{"formula": "gaseous BCl2(dmae)", "case": "name: dichloro(2-dimethylaminoethoxy)borane", "xc": "ωB97X-D3(BJ)", "shortest center-to-ligand B-Cl distance [angstrom]": 1.823, "longest B–Cl distance from the central atom to a ligand [angstrom]": 1.868, "distance between the boron and oxygen atoms [angstrom]": 1.415, "distance between the boron and nitrogen atoms [angstrom]": 1.664, "∠Cl–B–Cl [deg]": 111, "smallest ∠(Cl–B–N) [deg]": 107}
{"formula": "gaseous BCl2(NEt2)⁻", "case": "doublet, anion of: dichloro(diethylamino)borane", "xc": "ωB97X-D3(BJ)", "remark": "the ion is at best metastable", "shortest center-to-ligand B-Cl distance [angstrom]": 1.879, "longest B–Cl distance from the central atom to a ligand [angstrom]": 1.901, "distance between the boron and nitrogen atoms [angstrom]": 1.477, "∠Cl–B–Cl [deg]": 110, "smallest ∠(Cl–B–N) [deg]": 112, "largest angle subtended at B by Cl and N [deg]": 113}